YPd2In2 (P4/nmm) by r²SCAN -> volume 21.4 Å³/atom
VWCrRh9 (R3m) by r²SCAN -> volume 13.7 Å³/atom